MACE-MPA-0 (machine-learned potential) run on Al2Tl2TeSe3 [P3m1] finished: polycrystalline shear modulus in the Voigt-Reuss-Hill approximation = 17.72 GPa, Young's modulus (Voigt–Reuss–Hill average) = 45.86 GPa, elastic modulus C11 = 66.89 GPa, elastic modulus C12 = 26.41 GPa, elastic modulus C13 = 25.19 GPa, elastic modulus C33 = 49.88 GPa
HSE06 run on Ti2Ir3Al [P4/mmm] finished: DOS near EF (about ±0.2 eV) = 0.357 states/eV per atom, polycrystalline shear modulus in the Voigt-Reuss-Hill approximation = 125.7 GPa, Young's modulus (Voigt–Reuss–Hill average) = 323.9 GPa, elastic modulus C11 = 493.4 GPa, elastic modulus C12 = 106.0 GPa, elastic modulus C13 = 169.5 GPa
PBEsol run on Mg3PBr3 [Pm-3m] (remark: without LO-TO splitting) finished: highest-frequency Γ mode without LO–TO splitting = 254 cm-1
vdW-DF2 run on Ca2In2S5 [P-3m1], (0001) biaxial strain, ε = -0.8% finished: strain energy = 0.996 meV per atom, ⟨σ∥⟩ (tension positive) = -0.695 GPa
r2SCAN+D4 run on Au3AsSe4 [I-42m] finished: DOS near EF (about ±0.4 eV) = 0.419 states/eV per atom
optB86b-vdW run on K2ScSbS4 [P2/m] finished: volume per atom = 24.2 Å^3/atom
MS1 run on Sc3N [R-3c] (remark: doubtful: it includes the strain energy of another functional's geometry) finished: ΔHf = -0.86 eV atom⁻¹
PBEsol run on In3Al4P4As3 [R3m], pressurized to 4 GPa finished: min. optical phonon freq. at Γ (imag. as negative) = 30.35 cm-1
r²SCAN run on Cs2AgRhCl6 [Fm-3m] finished: ρ_calc = 4.330 g/cc, nearest-neighbor distance averaged over all atoms = 2.661 Å, lattice parameter a = 10.19 Å, average of the 6 shortest interatomic distances from the Ag site = 2.711 Å
rVV10 run on Al2Se5 [C2/m], -2% uniaxial strain along [010] finished: computed electronic band gap = 1.20 eV
HSE06 run on TiCuAl3 [I4mm] (remark: doubtful: the average over energy may be far from the value at the Fermi level itself, and can even change the other way) finished: DOS near EF (about ±0.2 eV) = 0.267 states/eV per atom
PBEsol run on ordered La3As1.5P0.5 [Cm] finished: computed electronic band gap = 0.00 eV
r²SCAN run on Y2ScAlO6 [C2/m] (remark: doubtful: the cell and its end members may not have kept one structure) finished: energy of mixing ΔE_mix (reference states: YScO3 and YAlO3, both in space group Imma) = 16.66 meV per atom
SevenNet-l3i5 (machine-learned potential) run on MgMoTeO6 [P312] (remark: without LO-TO splitting) finished: highest-frequency Γ mode without LO–TO splitting = 632 cm-1
LDA run on Sr2CN2BrI [Cm] (remark: doubtful: it includes the strain energy of another functional's geometry) finished: ΔHf = -1.57 eV atom⁻¹
HSE06 run on layered perovskite Rb2MgF4 finished: min. optical phonon freq. at Γ (imag. as negative) = 79.80 cm-1